MgRh6P4 (No. 187); r²SCAN+rVV10; width of the hyperbolic energy window: 0.00 eV; chroma √(a*² + b*²): 3; color coordinate L*: 73; a* (redness/greenness): 3; CIELAB b*: -1; solar absorption efficiency of a flat surface: 49 %
CaCuP (No. 194); r²SCAN+rVV10; width of the hyperbolic energy window: 0.00 eV; chroma √(a*² + b*²): 1; color coordinate L*: 75; a* (redness/greenness): 1; CIELAB b*: 0.00; solar absorption efficiency of a flat surface: 60 %
Li2PtSi (No. 129); DFT (r2SCAN); width of the hyperbolic energy window: 0.09 eV; chroma √(a*² + b*²): 23; color coordinate L*: 75; a* (redness/greenness): -2; CIELAB b*: 23; minimum ħω_p over polarizations: 3.47 eV
Sc3RhC4 (No. 71); r²SCAN+rVV10; width of the hyperbolic energy window: 0.51 eV; chroma √(a*² + b*²): 3; color coordinate L*: 72; a* (redness/greenness): -2; CIELAB b*: 3; minimum ħω_p over polarizations: 1.46 eV
BaRe2P2 (No. 139); DFT (r2SCAN); width of the hyperbolic energy window: 0.60 eV; chroma √(a*² + b*²): 12; color coordinate L*: 74; a* (redness/greenness): 2; CIELAB b*: 12; minimum ħω_p over polarizations: 0.92 eV
Ti2Ni2In (No. 127); r²SCAN+rVV10; width of the hyperbolic energy window: 0.15 eV; chroma √(a*² + b*²): 2; color coordinate L*: 80; a* (redness/greenness): 1; CIELAB b*: 1; minimum ħω_p over polarizations: 2.11 eV
ordered Ba0.5Sr0.5Ge3 (No. 187); DFT (r2SCAN); width of the hyperbolic energy window: 1.42 eV; chroma √(a*² + b*²): 2; color coordinate L*: 78; a* (redness/greenness): -1; CIELAB b*: -2; minimum ħω_p over polarizations: 2.50 eV
ScRhSi (No. 62); r²SCAN+rVV10; width of the hyperbolic energy window: 0.00 eV; chroma √(a*² + b*²): 5; color coordinate L*: 75; a* (redness/greenness): -4; CIELAB b*: 3; minimum ħω_p over polarizations: 2.16 eV
beta-ZrSb2; DFT (r2SCAN); width of the hyperbolic energy window: 0.00 eV; chroma √(a*² + b*²): 2; color coordinate L*: 77; a* (redness/greenness): -1; CIELAB b*: -2; minimum ħω_p over polarizations: 1.39 eV
Mg2HfRu2 (No. 139); DFT (r2SCAN); width of the hyperbolic energy window: 0.00 eV; chroma √(a*² + b*²): 6; color coordinate L*: 74; a* (redness/greenness): 0.00; CIELAB b*: 6; minimum ħω_p over polarizations: 4.09 eV
Li2PdPt (No. 187); DFT (r2SCAN); width of the hyperbolic energy window: 1.52 eV; chroma √(a*² + b*²): 2; color coordinate L*: 80; a* (redness/greenness): 0.00; CIELAB b*: 2; minimum ħω_p over polarizations: 3.30 eV
LiMg2Ga3 (No. 65); DFT (r2SCAN); width of the hyperbolic energy window: 0.00 eV; chroma √(a*² + b*²): 2; color coordinate L*: 87; a* (redness/greenness): 2; CIELAB b*: 0.00; minimum ħω_p over polarizations: 8.31 eV
YMgGa (P-62m); DFT (r2SCAN); width of the hyperbolic energy window: 0.00 eV; chroma √(a*² + b*²): 4; color coordinate L*: 82; a* (redness/greenness): -3; CIELAB b*: 3; solar absorption efficiency of a flat surface: 41 %
Sc2AlSi2 (No. 127); DFT (r2SCAN); width of the hyperbolic energy window: 0.00 eV; chroma √(a*² + b*²): 3; color coordinate L*: 78; a* (redness/greenness): -1; CIELAB b*: -3; minimum ħω_p over polarizations: 3.32 eV
CaIr2B2 (No. 70); r²SCAN+rVV10; width of the hyperbolic energy window: 0.00 eV; chroma √(a*² + b*²): 2; color coordinate L*: 70; a* (redness/greenness): -1; CIELAB b*: -2; minimum ħω_p over polarizations: 2.06 eV
Th3TlC (No. 221); DFT (r2SCAN); width of the hyperbolic energy window: 0.00 eV; chroma √(a*² + b*²): 4; color coordinate L*: 80; a* (redness/greenness): 4; CIELAB b*: 2; minimum ħω_p over polarizations: 4.23 eV
Nb2BN (No. 63); DFT (r2SCAN); width of the hyperbolic energy window: 0.00 eV; chroma √(a*² + b*²): 3; color coordinate L*: 74; a* (redness/greenness): 3; CIELAB b*: 1; minimum ħω_p over polarizations: 3.12 eV
LuOs2Ge2 (No. 139); DFT (r2SCAN); width of the hyperbolic energy window: 0.00 eV; chroma √(a*² + b*²): 2; color coordinate L*: 66; a* (redness/greenness): 0.00; CIELAB b*: -1; minimum ħω_p over polarizations: 3.92 eV
Na5Sn (No. 216); DFT (r2SCAN); width of the hyperbolic energy window: 0.00 eV; chroma √(a*² + b*²): 10; color coordinate L*: 82; a* (redness/greenness): 8; CIELAB b*: -7; minimum ħω_p over polarizations: 3.89 eV
Na3NiGaSi (P-3m1); r²SCAN+rVV10; width of the hyperbolic energy window: 0.00 eV; chroma √(a*² + b*²): 22; color coordinate L*: 82; a* (redness/greenness): 6; CIELAB b*: 21; minimum ħω_p over polarizations: 2.87 eV
SrAlSi (P63/mmc); DFT (r2SCAN); width of the hyperbolic energy window: 0.11 eV; chroma √(a*² + b*²): 10; color coordinate L*: 66; a* (redness/greenness): -5; CIELAB b*: -9; minimum ħω_p over polarizations: 3.07 eV
Ti3Te (No. 223); r²SCAN+rVV10; width of the hyperbolic energy window: 0.00 eV; chroma √(a*² + b*²): 2; color coordinate L*: 80; a* (redness/greenness): 1; CIELAB b*: 2; minimum ħω_p over polarizations: 3.55 eV
HfNi2Si2 (I4/mmm); DFT (r2SCAN); width of the hyperbolic energy window: 0.00 eV; chroma √(a*² + b*²): 4; color coordinate L*: 72; a* (redness/greenness): -1; CIELAB b*: 4; minimum ħω_p over polarizations: 4.78 eV
ThRu2Al (No. 225); DFT (r2SCAN); width of the hyperbolic energy window: 0.00 eV; chroma √(a*² + b*²): 1; color coordinate L*: 75; a* (redness/greenness): -1; CIELAB b*: -1; minimum ħω_p over polarizations: 4.47 eV